## H6PtSr2 in Cmce, #64
the RPA on a reaction (on r2SCAN's orbitals) results
reaction energy for H2 release in the random phase approximation: 0.80 eV per molecule

## B2H8Na3 in R-3m, #166
the RPA on a reaction (on r2SCAN's orbitals) results
reaction energy for H2 release in the random phase approximation: 0.54 eV per molecule

## H4Li2Mg in Pbam, #55
the RPA on a reaction (on r2SCAN's orbitals) results
reaction energy for H2 release in the random phase approximation: 0.74 eV per molecule

## Cs2H6Pt in Fm-3m, #225
the RPA on a reaction (on r2SCAN's orbitals) results
reaction energy for H2 release in the random phase approximation: 0.60 eV per molecule

## CaH4Sr in P21/m, #11, reaction: release_H2
the RPA on a reaction (on r2SCAN's orbitals) results
reaction energy for H2 release in the random phase approximation: 1.92 eV per molecule

## α-lithium hexahydroaluminate
the RPA on a reaction (on r2SCAN's orbitals) results
reaction energy for H2 release in the random phase approximation: 0.41 eV per molecule

## FeH6Sr2 in Fm-3m, #225
the RPA on a reaction (on r2SCAN's orbitals) results
reaction energy for H2 release in the random phase approximation: 0.95 eV per molecule